Simulation summary

We ran r²SCAN on ScAsO3 (space group R3m) and found that its bulk elastic modulus is 93 GPa.

We ran SevenNet-l3i5 (machine-learned potential) on ordered Cd0.2Zn0.8Se0.2Te0.8 (space group Imm2) and found that its bulk elastic modulus is 45 GPa.

We ran SOGGA on TaMoNiAl (space group F-43m) and found that its bulk elastic modulus is 203 GPa.

When NaAgTa2N4 (space group P1) is calculated with PET-OMAD-S (machine-learned potential), the bulk elastic modulus is 96 GPa.

We ran PET-OMat-S (machine-learned potential) on Rb3ReH6 (space group Fm-3m) and found that its bulk elastic modulus is 23 GPa.

We ran SevenNet-0 (machine-learned potential) on TiSiO4 (space group P2_1) and found that its bulk elastic modulus is 14 GPa.

When IrSbTe (space group Pmn2_1) (keeping the IrAsTe lattice) is calculated with r²SCAN, the bulk elastic modulus is 219 GPa.

When BaSrScHfO6 (space group F-43m) is calculated with r²SCAN, the bulk elastic modulus is 146 GPa.